First-principles data

Task: estimate the SevenNet-0+D3(BJ) (machine-learned potential) result for orthorhombic SrGeSn₂O₆ (No. 44).
Answer: lowest zone-center optical phonon frequency (negative if imaginary) 63.42 cm-1

Q: What does PET-MAD-S 1.6+D3(BJ) (machine-learned potential) give for monoclinic mercurous nitrite (HgNO₂) (No. 14) (under an applied pressure of 1.5 GPa)?
A: The lowest zone-center optical phonon frequency (negative if imaginary) is 33.29 cm-1.